Calculated properties

| Compound | Case | Functional | Result |
|---|---|---|---|
| second transition state in the aqueous cleavage of the Si-Si bond of SiH2(OH)-SiH(SiH3)2 (a cluster model of silicon) by HF2⁻ | 3 further explicit waters, etchant at 1 mol/L, associative path; at this point: Si-Si breaks | B3LYP-D4/C-PCM | silicon–silicon separation along the bond to the leaving group 3.143 Å; absolute value of the imaginary frequency 92 cm-1 |
| first transition state in the aqueous oxidation of the Si-Si bond of SiH(OSiH3)(SiH3)-SiH3 (a cluster model of silicon's native oxide) by H2O2 | 3 further explicit waters, etchant at 1 mol/L, multistep oxidation; at this point: Si-O forms and 2 H transfers | B3LYP-D4/C-PCM | silicon–silicon separation along the bond to the leaving group 2.360 Å; absolute value of the imaginary frequency 486 cm-1; silicon–oxygen separation along the forming bond 1.960 Å; ∠(incoming group···central atom–leaving group) 86 ° |
| second transition state in the aqueous cleavage of the Si-Si bond of SiH(OH)-SiH2 in the ring SiH(OH)(SiH2)3 (a cluster model of amorphous silicon) by F⁻ | 3 further explicit waters, etchant at 1 mol/L, associative path; at this point: Si-Si breaks | B3LYP-D4/C-PCM | silicon–silicon separation along the bond to the leaving group 2.689 Å; absolute value of the imaginary frequency 91 cm-1 |
| Si(OH)3-SiH2OH(aq) | starting species, no attack yet on the dash-marked bond | B3LYP-D4/C-PCM | silicon–silicon separation along the bond to the leaving group 2.342 Å |
| second intermediate in the aqueous cleavage of the Si-Si bond of Si(SiH3)F2-SiH3 (a cluster model of silicon) by H2F3⁻ | 3 further explicit waters, etchant at 1 mol/L, associative path; at this point: with the bond broken and a new group on the center | B3LYP-D4/C-PCM | silicon–silicon separation along the bond to the leaving group 4.219 Å |
| the second intermediate in the aqueous cleavage of the Si-Si bond of SiF-Si across the dimer of a nine-atom cage cut from Si(100) and capped with H (a cluster model of silicon) by F⁻ | 3 further explicit waters, etchant at 1 mol/L, associative path; at this point: with the bond broken and a new group on the center | B3LYP-D4/C-PCM | silicon–silicon separation along the bond to the leaving group 4.874 Å |
| first transition state in the aqueous cleavage of the Si-Si bond of Si(SiH3)2(OH)-SiH3 (a cluster model of silicon) by water | 3 further explicit waters, in pure water, associative path; at this point: Si-O forms and 2 H transfers | B3LYP-D4/C-PCM | silicon–silicon separation along the bond to the leaving group 2.578 Å; absolute value of the imaginary frequency 403 cm-1; silicon–oxygen separation along the forming bond 1.808 Å; ∠(incoming group···central atom–leaving group) 174 ° |
| first transition state in the aqueous cleavage of the Si-Si bond of SiH-Si across the dimer of a nine-atom cage cut from Si(100) and capped with H (a cluster model of silicon) by HF2⁻ | 3 further explicit waters, etchant at 1 mol/L, associative path; at this point: Si-F forms | B3LYP-D4/C-PCM | silicon–silicon separation along the bond to the leaving group 2.362 Å; absolute value of the imaginary frequency 88 cm-1; silicon–fluorine separation along the forming bond 2.201 Å; ∠(incoming group···central atom–leaving group) 79 ° |